Calculated properties

formula & space group & system & functional & remark & result \\
\hline
Na_i in a-Si:H ([H] = 10 at.%) & - & q = +1, E$_{F}$ = E$_{g}$/2 above the VBM, average of the lowest-energy sites of all cells & HSE06 on r2SCAN geometries & not checked against measurements; a learned potential made the glass; the glass settled further in some cells & solution energy (against a free Na atom) -1.94 eV \\
reaction NbCp(CO)3* → Nb(CO)3* + (Cp)* on Si-terminated NbSi2(10-12) & - & - & optB88-vdW//rev-vdW-DF2 & this method puts whole depositions too far uphill; the surface itself rearranges & reaction energy (each species adsorbed separately) 0.53 eV \\
gas-phase reaction SiH2(NMe3) → SiH2 + NMe3 & - & - & a collision-limit estimate on PBE0-D3(BJ) & not checked against measurements & log10 of an upper bound on the high-pressure rate constant in s⁻¹ (200 °C) 1.7; log10 of an upper bound on the high-pressure rate constant in s⁻¹ (300 °C) 4.5; log10 of an upper bound on the high-pressure rate constant in s⁻¹ (400 °C) 6.4 \\
YRh$_{2}$Si$_{2}$ & I4/mmm & - & r2SCAN + SOC & not checked against measurements & squared Drude plasma energy (along a) 13.4 eV²; squared Drude plasma energy (along c) 28.0 eV² \\
nickel monoaluminide (NiAl) & Pm$\bar{3}$m & C$_{i}$ diffusion & r2SCAN+rVV10 on rescaled r2SCAN geometries & not checked against measurements & migration barrier for diffusion in three dimensions (without zero-point energy) 0.40 eV; migration barrier for diffusion in three dimensions (with zero-point energy from r2SCAN) 0.37 eV \\
N on O's site in amorphous In-Ga-Zn oxide (In:Ga:Zn = 4:1:1) & - & at an O site originally bonded to Ga at 2.00 Å, Zn at 2.07 Å, In at 2.27 Å, In at 2.30 Å & HISS & a learned potential made the glass; not checked against measurements, and a related check on crystals missed; one site in one model & reaction energy of filling the O vacancy (negative if favourable) (from ½N2, charge +2 when empty and -1 when filled, Fermi level at the conduction band minimum) 1.10 eV \\
clean ruthenium (0001) surface & - & reaction Hf(NMe2)4 → C8H23HfN4* + H* (by C-H scission; Hf(NMe2)4 = tetrakis(dimethylamido)hafnium) at a full inhibitor layer of hexafluoroacetylacetone (enol) (bound by Hhfac → C5HO2F6* + ½ H2; 2.5 per nm²), 1.57 nm² supercell, gas pressure 10 Pa & transition-state theory on r2SCAN+rVV10 & not checked against measurements; the inhibitors move aside, over an unknown barrier; with estimated vibrations & Arrhenius activation energy of the reaction from the adsorbed state (250 °C) 0.63 eV; log10 of the prefactor of the reaction from the adsorbed state in s⁻¹ (250 °C) 8.6; log10 of the rate constant of the reaction from the adsorbed state in s⁻¹ (250 °C) 2.5; log10 of the reaction probability per collision (250 °C) -9.3 \\
tetragonal (P42/nmc) ZrO2 with Ba on 6.25% of the cation sites and W on 6.25% of the cation sites & - & stress-free, one quasi-random Zr28Ba2W2O64 cell & r2SCAN+rVV10 & the tetragonal cell is distorted, and is tetragonal only on average & mean Bader charge of Ba 1.55 e; mean Bader charge of Zr 2.69 e; mean Bader charge of W 3.09 e; mean Bader charge of O -1.32 e \\